Calculated properties

Compound & Space group & System & Theory & Semilocal IP [eV] & Semilocal electron affinity χ = E$_{vac}$ − E$_C$ [eV] \\
\hline
ordered Mg$_{0.8}$Zn$_{0.2}$O & #87 & (310) surface & r2SCAN+rVV10 & 4.95 & 0.64 \\